Computed values

r2SCAN+U run on nickel cobalt oxide (Ni2Co3O8) [P-1, no. 2] finished: mean vibrational frequency = 431 1/cm, Debye temperature from the first moment of the phonon density of states = 827 K, maximum phonon gap = 17 1/cm, zero-point energy (ZPE) = 80.1 meV/atom, gravimetric heat capacity at constant volume (298 K) = 0.534 J/g·K